* uncovered rutile SnO2(110) slab, band of the antisymmetric Sn-O stretch of O bonded to Hf and three Sn (the lower in wavenumber of 2 such; one mode per cell) at the reacting site after the step HfCl4 → HfCl3* + Cl*, 1.3 nm² per periodic cell: DFT (PBEsol) (remark: not checked against measurements; the product may have lower forms; less sure, as it couples to atoms that were held; rough, from few k-points) IR intensity per cell summed over both in-plane directions 500 km/mol
* Al1 Sc1 in Pm-3m, No. 221, manganese on the aluminum site (Mn_Al), rich limits from the elemental reference phases or the onset of spontaneous vacancy formation, neglecting secondary compound phases: optB86b-vdW on r²SCAN geometries (remark: not checked against measurements) heat of solution of bulk manganese at the Sc-rich limit -0.23 eV, heat of solution of bulk manganese at the Al-rich limit 0.72 eV
* single Al adatom on Cu(110) with both in-plane lattice constants reduced by 1.5%: DFT (PBEsol) (remark: not checked against measurements) adatom migration barrier for hopping in the most favourable direction 0.249 eV, hopping diffusion barrier along the second easiest direction 1.173 eV, energy barrier for the exchange mechanism with a surface atom 0.215 eV
* InGaZnO4 (R3m) with As on 11.1% of the Zn sites (1.4×10²¹ cm⁻³), crystal with Ga and Zn in separate layers, periodic array of neutral dopants, at the undoped r2SCAN lattice, site symmetry 1, no spin-orbit coupling: TASK on r²SCAN geometries (remark: not checked against measurements; another form is close in energy, and other methods may prefer it) electron–dopant scattering potential (rms matrix element × cell volume) for states 0.73 Å⁻¹ apart and 1.51 eV from the band edge 83 eV Å³
* gaseous InMe2(OSiH3), name: dimethyl(siloxo)indium: binary-encounter-Bethe (BEB) theory on G0W0 levels//ωB97X-D3(BJ) (remark: not checked against measurements) total EI cross section (10 eV) 0.0136 Å², total EI cross section (12 eV) 0.588 Å², total EI cross section (15 eV) 2.39 Å², total EI cross section (20 eV) 6.24 Å², total EI cross section (30 eV) 11.6 Å², total EI cross section (50 eV) 15.9 Å²
* beta-silicon nitride, vacancy–oxygen defect pair (V_N–O_N), first N site 3-coordinate by Si, mean 1.73 Å, second N site 3-coordinate by Si, mean 1.74 Å, spin-only moments 0 μB (charge -2) and 1 μB (charge -3): DD-r²SCAN (remark: such values missed their lab check) lattice relaxation energy in charge state -2, starting from the relaxed structure of charge state -3 1.05 eV, electron–phonon coupling strength (Huang–Rhys factor) in charge state -2, from the geometry of charge state -3 22, effective mode energy in charge state -2, one-dimensional -2/-3 configuration coordinate 42 meV, lattice relaxation energy in charge state -3, starting from the relaxed structure of charge state -2 1.01 eV, electron–phonon coupling strength (Huang–Rhys factor) in charge state -3, from the geometry of charge state -2 21, effective mode energy in charge state -3, one-dimensional -2/-3 configuration coordinate 42 meV
* bare zinc-blende ZnS(110), O atom (bonded to H and C; donating an H bond to O) of intact adsorbed acetylacetone (enol), adsorbate coverage of 0.82 per nm²: r²SCAN ΔSCF on r²SCAN+rVV10 geometries (remark: its lab check passed, but had no case like this) O 1s core ionization energy (relative to the vacuum level of the surface with no adsorbate, calibrated using one experimental peak) 539.25 eV
* diffusion of the pair of substitutional Sn and a vacancy on Ni sites along the (110) twin boundary in MnP-type NiSi: r2SCAN meta-GGA (remark: not checked against measurements; the defect's lowest form includes an antisite, and might come apart; a path might leave an antisite behind) migration energy barrier in the [001] direction 2.57 eV, migration energy barrier in the [1-10] direction 2.57 eV, minimum migration barrier over directions, relative to the bulk value 0.09 eV, migration barrier in the easiest direction minus the bulk's, plus the segregation energy -1.06 eV
* Ta(110) with a terrace Cl density of 0.8 per nm², etch step *TaCl + *Cl → TaCl2(g) (the Ta is an adatom, and takes Cl from the terrace), 1.23 nm² slab cell: r²SCAN+rVV10 Ta-Cl separation at the saddle point (bond formed in the reaction) 2.82 Å, lower bound on the magnitude of the transition-state imaginary frequency 18 cm⁻¹
* reaction Co(iPr-dad)2* → Co(CH3CH(CH3)NCHCNCH(CH3)CH3)(iPr-dad)* + H* on Si-terminated CoSi2(111) precovered with 5.4 Cl per nm², 1.49 nm² cell, iPr-dad: 1,4-diisopropyl-1,4-diazabutadiene: harmonic transition-state theory on r²SCAN+rVV10//rev-vdW-DF2 (remark: the same calculation in rev-vdW-DF2 missed its lab check on clean surfaces' barriers; the barrier may be too high, as the path starts above the reactants' lowest state; any barrier to entering the layer is left out; may be too fast, as any rise to the separated fragments isn't counted) log10 of the reactive sticking probability at 300 °C, assuming no blocking by the layer -1.4
* a-InGaO (In:Ga = 3:1), O atom (bonded to 3 In; 2.54 Å from the defect) at an O vacancy holding two H (charge +2; as one H on metal and a hydroxyl; the missing O was bonded to 3 In and 1 Ga; nearest metals Ga at 2.0 Å, In at 2.1 Å, In at 2.2 Å, In at 2.4 Å and In at 3.6 Å): LAK on r²SCAN geometries (remark: such values missed their lab check; a learned potential made the glass) nuclear quadrupole coupling constant C_Q of ¹⁷O 4.62 MHz
* a-GaZnO (Ga:Zn = 1:5), O atom (bonded to 4 Zn; 3.74 Å from the defect) (the lower in coupling of 2 such) at an O vacancy (charge 0; the missing O was bonded to 4 Zn; nearest metals Zn at 1.5 Å, Zn at 1.5 Å, Zn at 1.9 Å, Zn at 2.4 Å and Zn at 3.4 Å): HSE06 on r²SCAN geometries (remark: such values missed their lab check; a learned potential made the glass) nuclear quadrupole coupling constant C_Q of ¹⁷O -2.56 MHz